Q: What does OFR2 give for cubic FeNiRh4S8 (space group F-43m) (remark: doubtful: it includes the strain energy of another functional's geometry)?
A: The energy of mixing from FeRh2S4 and NiRh2S4 in the Fd-3m structure is -5.593 meV/atom.